Formula	Symmetry	Case	Theory	Remark	Volume [Å³ per atom]
SnCdNa₂Cl₆	R3, #146	-	PET-OMat-S (machine-learned potential)	-	27.3
Zr4GeSSe9	Cm	-	rev-vdW-DF2	-	24.6
Al₃Ga₄NAs₆	R3m, #160	-	DFT (r2SCAN)	-	21.2
GaCoFeV	F4̄3m, #216	under uniaxial strain of -1.6% in the [001] direction	DFT (r2SCAN)	doubtful	11.6